WSTe in Pm, -3% uniaxial strain along [010] / optB88-vdW / DOS within ~0.4 eV of E$_{F}$ 0.308 states/eV per atom
Cl$_{3}$HgNa$_{2}$ in P$\bar{3}$m1, #164 / PET-OMAD-S (machine-learned potential) / elastic modulus C$_{44}$ 10.62 GPa
GeSi in P6$_{3}$/mmc, #194 / RPBE / DOS within ~0.2 eV of E$_{F}$ 0.363 states/eV per atom
cubic perovskite CsCaCl3 in Pm-3m, +3% biaxial strain in the (110) plane / GGA-PBE / mass density 2.739 g/cm3 / mean NN distance 2.966 Å / minimum first-shell distance around Ca 2.745 Å / d$_{max}$ from Ca to its first coordination shell 2.814 Å / out-of-plane strain ε$_{⊥}$ for the (110) orientation -2.175 % [lab value: unstrained CsCaCl3 (Pm-3m): density = 2.9 g/cm³]
MgSb$_{2}$Si in R3m, #160 / optB88-vdW / DOS within ~0.2 eV of E$_{F}$ 0.320 states/eV per atom / average v$_{F}$ 3.607 10⁵ m/s
BaCdO$_{6}$Sn$_{2}$ in R3, #146 / WC / computed minimum direct energy gap 1.365 eV
antiperovskite Ca3SnO in Pm-3m / GGA-PBEsol / G$_{VRH}$ 50.14 GPa / VRH-averaged elastic modulus E 117.6 GPa / elastic modulus C$_{11}$ 119.5 GPa / elastic modulus C$_{12}$ 30.17 GPa / elastic modulus C$_{44}$ 54.15 GPa
HfMo$_{2}$N$_{6}$W$_{3}$ in P$\bar{3}$m1, #164 / DFT-LDA / DOS within ~0.4 eV of E$_{F}$ 0.383 states/eV per atom